dielectric-dependent range-separated hybrid r2SCAN predicts that paired Nb_W and O_Se substitutionals at adjacent sites in free-standing monolayer 2H-WSe2 (remark: a charge is only barely stable) has a most stable charge with Fermi level in mid gap of -1 e, a highest stable charge of 1 e and a lowest stable charge of -1 e.